crystal; case; theory; remark; result
amorphous SiO₂ with 4.1 OH/nm²; "reaction O-H* + RuO4 → O-RuO3(OH)* at a full inhibitor layer of benzotriazole (bound by benzotriazole + OH* → C6H4N3* + H2O; 2.1 per nm²), 1.45 nm² cell"; r2SCAN+rVV10; "one patch of a glass that a learned potential made; the slab has a lower form"; "shorter reacting H–O bond distance at the saddle point 1.09 angstrom; TS H···O distance, longer reacting contact 1.39 angstrom; reacting Ru-O distance at the transition state 2.45 angstrom"
amorphous InGaZnO4 (cooled at 270 K/ps); Ga atom (bonded to 5 O at 1.92 to 1.98 Å), defect-free, quenched sample 7; HSE06 on r2SCAN geometries; "such values missed their lab check; a learned potential made the glass"; ⁷¹Ga NMR quadrupolar coupling parameter C_Q 13.7 MHz